Calculations on Sr3Ti2O7:Ba (Ruddlesden-Popper structure, 2 Ba in place of Sr per 2 f.u.) (lowest arrangement found, stress-free, space group I4/mmm, the ideal Ruddlesden-Popper cell's axes a ≤ b) with PBEsol on r²SCAN+rVV10 geometries (remark: not checked against measurements) yield an average strontium Born charge along a of 2.36 e, a mean Sr BEC along b of 2.36 e, an average dynamical effective charge of strontium in the c direction of 2.98 e, an average barium Born charge along a of 2.83 e, a mean Ba BEC along b of 2.83 e and an average dynamical effective charge of barium in the c direction of 2.29 e.